{"compound": "monoclinic Ag3Cu4Ru", "space_group": "P2/m", "method": "PBEsol", "lowest optical-branch frequency at the BZ center (negative for an imaginary mode) [cm-1]": 52.52}
{"compound": "monoclinic C9H9ClO3", "space_group": "P21", "system": "under 2 GPa pressure", "method": "r²SCAN+D3(BJ)", "lowest optical-branch frequency at the BZ center (negative for an imaginary mode) [cm-1]": 48.29}
{"compound": "tetragonal Hf4Mn5Zr", "space_group": "P4/mmm", "method": "PET-OMat-S (machine-learned potential)", "lowest optical-branch frequency at the BZ center (negative for an imaginary mode) [cm-1]": 38.06}
{"compound": "GdCoSn2", "space_group": "Cmmm", "method": "MACE-MPA-0 (machine-learned potential)", "lowest optical-branch frequency at the BZ center (negative for an imaginary mode) [cm-1]": -32.86}
{"compound": "monoclinic GeO5TiZn", "space_group": "C2/c", "method": "rigid-ion Morse (force field)", "lowest optical-branch frequency at the BZ center (negative for an imaginary mode) [cm-1]": 36.43}
{"compound": "cubic iron sesquioxide", "space_group": "Ia-3", "method": "r2SCAN", "lowest optical-branch frequency at the BZ center (negative for an imaginary mode) [cm-1]": 135.3}
{"compound": "36H-SiC", "space_group": "P3m1", "method": "r2SCAN", "lowest optical-branch frequency at the BZ center (negative for an imaginary mode) [cm-1]": 27.07}
{"compound": "trigonal BaCd2P2", "space_group": "P-3m1", "system": "+3% (11-20) biaxial strain", "method": "PBEsol", "lowest optical-branch frequency at the BZ center (negative for an imaginary mode) [cm-1]": 62.65}
{"compound": "Mg2PdAl", "space_group": "P4/mmm", "method": "r2SCAN", "lowest optical-branch frequency at the BZ center (negative for an imaginary mode) [cm-1]": 107.5}
{"compound": "Y2Ni3SnGe4", "space_group": "P-4m2", "method": "PBEsol", "lowest optical-branch frequency at the BZ center (negative for an imaginary mode) [cm-1]": 36.89}
{"compound": "monoclinic HgPbS3SeSn2", "space_group": "Cm", "method": "PET-OMat-S (machine-learned potential)", "lowest optical-branch frequency at the BZ center (negative for an imaginary mode) [cm-1]": -55.28}
{"compound": "cubic cesium trichlorostannate", "space_group": "Pm-3m", "method": "r2SCAN", "lowest optical-branch frequency at the BZ center (negative for an imaginary mode) [cm-1]": -70.97}
{"compound": "rhombohedral AlLa2Te", "space_group": "R-3m", "method": "SevenNet-l3i5 (machine-learned potential)", "remark": "doubtful: it relaxed to a cell whose proportions differ from the given one's by over 8%", "lowest optical-branch frequency at the BZ center (negative for an imaginary mode) [cm-1]": 81.17}
{"compound": "rhombohedral CrF6Li2Na", "space_group": "R-3", "method": "SevenNet-l3i5 (machine-learned potential)", "lowest optical-branch frequency at the BZ center (negative for an imaginary mode) [cm-1]": 109.5}
{"compound": "orthorhombic MoSn2", "space_group": "Fddd", "method": "SevenNet-0 (machine-learned potential)", "lowest optical-branch frequency at the BZ center (negative for an imaginary mode) [cm-1]": 26.71}
{"compound": "cubic CoFe2Ge", "space_group": "F-43m", "method": "SevenNet-0 (machine-learned potential)", "lowest optical-branch frequency at the BZ center (negative for an imaginary mode) [cm-1]": 109.2}
{"compound": "orthorhombic IrMgSn2", "space_group": "Cmcm", "method": "PET-OMat-S (machine-learned potential)", "lowest optical-branch frequency at the BZ center (negative for an imaginary mode) [cm-1]": 72.34}
{"compound": "monoclinic C6Hf5Mo", "space_group": "C2/m", "method": "PET-OMAD-S (machine-learned potential)", "lowest optical-branch frequency at the BZ center (negative for an imaginary mode) [cm-1]": 129.2}
{"compound": "hexagonal Ga2Mg2O5", "space_group": "P63/mmc", "method": "MACE-MPA-0 (machine-learned potential)", "lowest optical-branch frequency at the BZ center (negative for an imaginary mode) [cm-1]": 43.43}
{"compound": "tetragonal Ge2Mo2W", "space_group": "P4/mbm", "method": "PET-OMat-S (machine-learned potential)", "lowest optical-branch frequency at the BZ center (negative for an imaginary mode) [cm-1]": -78.93}
{"compound": "tetragonal Au2CuSb", "space_group": "P4/mmm", "method": "PBEsol", "lowest optical-branch frequency at the BZ center (negative for an imaginary mode) [cm-1]": -33.80}
{"compound": "rhombohedral Be2Mg5S4Se3", "space_group": "R3m", "method": "PET-MAD-S 1.6+D3(BJ) (machine-learned potential)", "lowest optical-branch frequency at the BZ center (negative for an imaginary mode) [cm-1]": 29.47}
{"compound": "tetragonal Co2CuIn", "space_group": "P4/mmm", "method": "PBEsol", "remark": "doubtful: it relaxed to a cell whose proportions differ from the given one's by over 8%", "lowest optical-branch frequency at the BZ center (negative for an imaginary mode) [cm-1]": 75.86, "589 nm reflectivity [%]": 57.21, "refractive index at 589 nm": 2.208, "589 nm extinction coefficient": 3.217, "refractive index at 193 nm": 1.292, "193 nm extinction coefficient": 2.010}
{"compound": "tetragonal MoO6Sn2", "space_group": "P42/mnm", "method": "PET-OMat-S (machine-learned potential)", "lowest optical-branch frequency at the BZ center (negative for an imaginary mode) [cm-1]": 90.89}